Computed values

Crystal, Space group, System, Functional, Remark, Result, lab value
hexagonal LiAg2, #191, -, PBE+D3(BJ), -, min. optical phonon freq. at Γ (imag. as negative) -64.16 1/cm, -
β-Si3N4, #176, (0001) in-plane biaxial strain of +1.2%, MACE-MPA-0+D3(BJ) (machine-learned potential), -, min. optical phonon freq. at Γ (imag. as negative) 182.7 1/cm, -
rock-salt ZrN, -, "+3% equibiaxial strain in (001), other strain components zero", MACE-MPA-0 (machine-learned potential), -, min. optical phonon freq. at Γ (imag. as negative) 351.2 1/cm, -
Ca2CuO2Br2, -, "two-dimensional structure, in-plane εxx = εyy = +2.4%", PET-OMAD-S (machine-learned potential), -, min. optical phonon freq. at Γ (imag. as negative) 51.37 1/cm, -
tetragonal Na2Al2SiSn, #99, -, PET-OMat-S (machine-learned potential), -, min. optical phonon freq. at Γ (imag. as negative) 74.94 1/cm, -
calcite-type MgCO3, -, -, PBE, -, min. optical phonon freq. at Γ (imag. as negative) 202.7 1/cm; mean high-frequency relative permittivity 2.740; static refractive index n(0) averaged over directions 1.655; optical anisotropy Δn (ne − no) -0.194, "refractive index = 1.65 (magnesite, orientation-averaged, visible, relative to air), size of the birefringence = 0.191 (magnesite, at 589 nm, uniaxial negative)"
cubic TaPd3, #221, -, WC, -, min. optical phonon freq. at Γ (imag. as negative) 110.2 1/cm, -
trigonal ZrTaNb2N4, #156, -, SevenNet-l3i5 (machine-learned potential), -, min. optical phonon freq. at Γ (imag. as negative) 92.50 1/cm, -
hexagonal Pt6Ge2Si, #189, -, LDA, -, min. optical phonon freq. at Γ (imag. as negative) 53.95 1/cm, -
NiSbSe4, P2/m, -, PET-OMat-S (machine-learned potential), doubtful: it relaxed to a cell whose proportions differ from the given one's by over 8%, min. optical phonon freq. at Γ (imag. as negative) 69.84 1/cm, -
W2PtAl5, P4/mmm, -, EAM (force field), -, min. optical phonon freq. at Γ (imag. as negative) 60.12 1/cm, -
fluorite-type AuAl2, -, +0.75% [001] uniaxial strain, PBEsol, -, min. optical phonon freq. at Γ (imag. as negative) 227.9 1/cm, -